First-principles data

With r2SCAN+SOC, we obtain for TaN (tantalum nitride) [Pm-3m] a DOS within ~0.2 eV of E_F of 0.699 states/eV per atom.